According to r²SCAN+SOC, orthorhombic La₄PtSeTeS (space group Imma) (remark: doubtful: it includes the strain energy of another functional's geometry) has an enthalpy of mixing ΔH_mix from the Imma end members La₄PtSeS₂ and La₄PtSeTe₂ of 73.30 meV/atom.